formula & case & functional & remark & charge state stable throughout the band gap of amorphous InGaZnO$_{4}$ [e] \\
\hline
O-site C near the a-SiO$_{2}$/a-InGaZnO$_{4}$ interface & 2.2 Å into the amorphous InGaZnO4 from interface 2 & DFT-r2SCAN & one site in one model; shallow levels aren't counted; includes a wider rearrangement of the stack & 6 \\